Computed values

Calculations on Mo2SSe3 [Pmn21] with rev-vdW-DF2 yield a calculated band gap E_g of 0.0 eV. Calculations on Be2SeS [P-4m2, #115] with HSE yield a calculated smallest direct gap of 3.676 eV.